## monoclinic HfO$_2$, complex formed by Y on the Hf site and Lu on the Hf site, net charge 0 e
DFT (r2SCAN) results
remark: such values missed their lab check
initial-state O 1s core-level binding energy shift relative to pristine bulk for an atom 3.1 Å from the defect center (3rd highest value among 3 inequivalent site types at that distance): -0.25 eV
initial-state O 1s core-level binding energy shift relative to the pristine crystal for an atom 3.1 Å from the defect center (2nd highest value among 3 inequivalent site types at that distance): -0.11 eV
initial-state ΔE$_B$(O 1s), defective minus perfect crystal, for a single atom 3.1 Å from the defect centre (highest signed value of 3 site types there): 2.78 eV
O 1s E$_B$(defective) − E$_B$(pristine) in the initial-state picture for an atom 3.2 Å from the defect centre: -0.18 eV
initial-state O 1s core-level binding-energy shift relative to the perfect crystal (single atom 3.9 Å from the defect center, lower value of the 2 inequivalent sites at that distance): -0.11 eV
O 1s BE shift vs. defect-free bulk in the initial-state approximation (single atom 3.9 Å from the defect centre, higher-valued of 2 environments at this distance): 0.05 eV

## HfZrO$_4$ (Pc), complex formed by Ti on the Hf site and Al on the Hf site, ferroelectric orthorhombic phase with alternating (001) planes of Hf and Zr, q = -1
DFT (r2SCAN) results
remark: such values missed their lab check
O 1s E$_B$(defective) − E$_B$(pristine) in the initial-state picture for an atom 1.0 Å from the defect centre: -0.43 eV
O 1s E$_B$(defective) − E$_B$(pristine) in the initial-state picture for an atom 1.6 Å from the defect centre: -0.46 eV
initial-state O 1s core-level binding-energy shift relative to the perfect crystal (single atom 2.4 Å from the defect center, lower value of the 2 inequivalent sites at that distance): -0.45 eV
O 1s BE shift vs. defect-free bulk in the initial-state approximation (single atom 2.4 Å from the defect centre, higher-valued of 2 environments at this distance): -0.11 eV
initial-state O 1s core-level shift (CLS) in binding energy vs. pristine bulk, mean over 2 atoms 2.8 Å from the defect centre: -0.30 eV
initial-state O 1s core-level binding-energy shift relative to the perfect crystal (single atom 2.9 Å from the defect center, lower value of the 2 inequivalent sites at that distance): -0.13 eV

## cubic Y$_2$O$_3$ (Ia$\bar{3}$), complex formed by a vacant O site and Al on the Y site, q = -2, 6-fold coordinated Y site, host Y–O bond lengths 2.25–2.33 Å
DFT (r2SCAN) results
remark: such values missed their lab check
initial-state O 1s core-level shift (CLS) in binding energy vs. pristine bulk, mean over 2 atoms 3.7 Å from the defect centre: -0.35 eV
O 1s E$_B$(defective) − E$_B$(pristine) in the initial-state picture for an atom 4.7 Å from the defect centre: -0.54 eV
O 1s E$_B$(defective) − E$_B$(pristine) in the initial-state picture for an atom 5.7 Å from the defect centre: -0.60 eV